Computed values

Si at the Σ3(111)[11̄0] symmetric tilt CTB of fcc Cu, replacing Cu, 6.02 solute atoms per nm² / DFT (r2SCAN) (remark: the solute's site lies off the boundary plane) / minimum Si-Cu distance 2.52 Å / QTAIM (Bader) atomic charge of the Si solute 0.07 e / normal expansion relative to the clean grain boundary -0.01 Å